- bare W(110) versus amorphous SiO2 with 4.1 OH per nm², initial uptake of tetrakis(ethylmethylamido)hafnium after the inhibitor 3-hexyne (100 Pa; a full layer wherever it stays), precursor at 10 Pa: transition-state theory on r2SCAN+rVV10 (no better than guessing on published processes) (remark: this method missed its lab check on sticking probabilities; first steps on ideal surfaces, not a film's selectivity; one patch of a glass that a learned potential made; the slab has a lower form; this approach missed its lab check on selectivity; uptake on SiO2 may be too high; uptake on W(110) is rough) log10 of the uptake selectivity for W(110) over SiO2 (ratio of rates) at 150 °C -24.4, log10 of the uptake selectivity for W(110) over SiO2 (ratio of rates) at 250 °C -21.9, log10 of the uptake selectivity for W(110) over SiO2 (ratio of rates) at 350 °C -20.1